Calculated properties

Compound & Symmetry & Theory & Formation enthalpy [eV per atom] \\
\hline
TaVCN & Pmm2, no. 25 & rVV10 & -0.61 \\